Calculated properties

With optB88-vdW, we obtain for HfSnTe4 in I-4 (-1.2% biaxial strain in the (001) plane) a theoretical smallest direct gap of 0.551 eV.

With HSE06@PBE, we obtain for SnSi5C6 in P3m1 (under an applied pressure of 1.5 GPa) a theoretical smallest direct gap of 3.356 eV.